Simulation summary

With DFT-r2SCAN, we obtain for Ta solute at the Σ9 (221)[1-10] STGB in fcc Cu (on Cu sites, solute coverage 5.21 atoms/nm²) (remark: the solute changed the boundary's structure) a smallest distance between two Ta atoms of 2.53 Å, a minimum Ta–Cu separation of 2.75 Å, a Bader partial charge on the Ta solute of 0.85 e and a GB expansion along the plane normal, referenced to the clean GB of 0.21 Å.
With DFT-r2SCAN, we obtain for the Σ97 (5 5 12)[1-10] symmetric tilt grain boundary in bcc Ta (remark: may depend on the cell's size) a smallest Ta-Ta interatomic spacing of 2.52 Å.